{"formula": "hexagonal AlN2Nb4Ru", "sg": "P-6m2, No. 187", "xc": "LDA", "density of states within about 0.2 eV of the Fermi level [states/eV per atom]": 0.525}